First-principles data

Ge4SSeTe2 [Cm], (010) surface, 10.0 Å film by PBEsol -> E_vac − E_VBM 4.76 eV